DFT results

## rock-salt quicklime (Fm-3m, no. 225)
r²SCANh results
highest phonon at Γ with LO-TO splitting: 576 cm⁻¹
LO phonon at Γ: 576 cm⁻¹
experimental value: zone-centre LO phonon = 557 cm⁻¹ (NaCl type)

## platinum diselenide (P-3m1, no. 164)
vdW-DF2 results
remark: the same as without the splitting, since it is a metal in vdW-DF2
highest phonon at Γ with LO-TO splitting: 199 cm⁻¹

## potassium sulphate (Pnma, no. 62)
r²SCANh results
highest phonon at Γ with LO-TO splitting: 1212 cm⁻¹

## cubic perovskite barium zirconate
r²SCAN+rVV10 results
highest phonon at Γ with LO-TO splitting: 704 cm⁻¹